Calculated properties

lead titanium tin oxide Pb2TiSnO6 [#225], -1% uniaxial strain along [110] by DFT (PBEsol) → ρ 8.826 g/cc, average distance from each atom to its closest neighbor 2.119 Å, shortest O nearest-neighbour distance 1.945 Å, maximum first-shell bond length around oxygen 2.051 Å, mean ε_trans 0.403 %
Heusler FeRu2Sn by DFT (PBEsol) → ρ 10.77 g/cc, average distance from each atom to its closest neighbor 2.662 Å, a 6.148 Å, mean distance d_avg of the 8 nearest atoms from the Sn site 2.662 Å [measured: a = 6.2 Å (Heusler, 298 K)]